PBEsol run on NaAuH2 [R-3m, rhombohedral] finished: static dielectric constant κ = 8.8
r2SCAN run on Na3Li3TePo2 [Imm2, orthorhombic] finished: static dielectric constant κ = 8.6
PBEsol run on monoclinic InVO4 [C2/m, monoclinic] finished: static dielectric constant κ = 10.1
PBEsol run on ZnAlGaSe3Te [P1] finished: static dielectric constant κ = 10.7
r2SCAN+D3(BJ) run on K2NiF4-type Rb2MgF4 [I4/mmm] finished: static dielectric constant κ = 5.5
r2SCAN+D3(BJ)-ATM run on Li2TiTeO6 [R3] finished: static dielectric constant κ = 14.0
r2SCAN+D4 run on CaSiF6 [Fm-3m] finished: static dielectric constant κ = 4.1
PBEsol run on In3Ga2AlP6 [P-4m2, tetragonal] (remark: doubtful) finished: static dielectric constant κ = 13.1